Computed values

| compound | symmetry | system | functional | result |
|---|---|---|---|---|
| tetragonal Mg1 S2 Zn1 | #122 | at p = 3 GPa | DFT-HSE06 | calculated minimum vertical band gap 4.139 eV |
| monoclinic Ag3 Al1 Ga2 O6 | #12 | - | LDA (VWN) | calculated band gap E_g 0.96 eV |
| tetragonal Mg5 S4 Te1 | #119 | - | DFT-HSE06 | electron effective mass m* 0.28 mₑ |
| MgScZnNi | F-43m | - | DFT-PBEsol | stiffness matrix element C44 60.86 GPa; free-carrier plasma energy averaged over all directions 5.420 eV; ρ × λ (directional average) 9.141 10⁻¹⁶ Ω m²; VRH Poisson's ratio 0.295; polycrystalline longitudinal sound velocity 5.372 km s⁻¹; polycrystalline transverse sound velocity 2.895 km s⁻¹ |